Calculated properties

Within r2SCAN+rVV10, PtCoO2(0001)/CuInSe2(110) (remark: this method failed a lab check: work of separation) is found to have a work of separation (WoS) of 2.78 J/m2.

Pnma Sr2Ge(100) on Fm-3m SnTe(100) was studied in r2SCAN+rVV10, where its work of separation (WoS) equals 0.974 J/m2, its shortest interatomic distance across the interface equals 2.79 Å and its interface dipole barrier equals -2.12 eV.

Within r2SCAN+rVV10, HoHg(110)/CuAlTe2(110) (remark: this method failed a lab check: work of separation) is found to have a work of separation (WoS) of 1.40 J/m2.

SrSnO3(001)/CuAlS2(101) was studied in r2SCAN+rVV10, where its work of separation (WoS) equals 1.68 J/m2, its shortest interatomic distance across the interface equals 1.77 Å and its interface dipole barrier equals -1.77 eV.

RbYS2(11-20)/Si(100), fit 2 was studied in r2SCAN+rVV10, where its work of separation (WoS) equals 1.00 J/m2, its shortest interatomic distance across the interface equals 2.23 Å and its interface dipole barrier equals -2.33 eV.

the Pd(001)–Mo2C(111) (ζ-Fe2N structure) interface was studied in r2SCAN+rVV10, where its interfacial cleavage energy equals 4.04 J/m2, its adhesion work (no more than twice the surface energy of the metal) equals 4.04 J/m2, its equilibrium wetting angle θ_eq equals 22.0 degrees and its equilibrium interfacial distance d_0 equals 1.39 Å.

Ba2Nb5O9(001)/TiAlN2(001) [rock salt (100)] was studied in r2SCAN+rVV10, where its work of separation (WoS) equals 3.15 J/m2, its shortest interatomic distance across the interface equals 2.06 Å and its contact potential difference V_CPD equals 1.36 eV.

Within r2SCAN+rVV10, GaAs(110)/InGaO3(11-20) is found to have a work of separation (WoS) of 1.13 J/m2, a shortest interatomic distance across the interface of 1.83 Å and an interface dipole barrier of 0.806 eV.

InSe(0001) (P63/mmc)/SrSiO3(11-1) was studied in r2SCAN+rVV10, where its work of separation (WoS) equals 0.259 J/m2, its shortest interatomic distance across the interface equals 2.23 Å and its interface dipole barrier equals 0.273 eV.

Pm-3m AuZn(110) on I4/mmm La2O2Te(103) was studied in r2SCAN+rVV10 (remark: this method failed a lab check: work of separation), where its work of separation (WoS) equals 1.08 J/m2.

P42/mnm ZnSb2O6(101) on R-3c Al2O3(01-12) was studied in r2SCAN+rVV10, where its work of separation (WoS) equals 1.54 J/m2, its shortest interatomic distance across the interface equals 1.78 Å and its interface dipole barrier equals 0.978 eV.

Zn2V2O7(021)/GaP(110) was studied in r2SCAN+rVV10, where its work of separation (WoS) equals 0.680 J/m2, its shortest interatomic distance across the interface equals 1.65 Å and its interface dipole barrier equals 1.30 eV.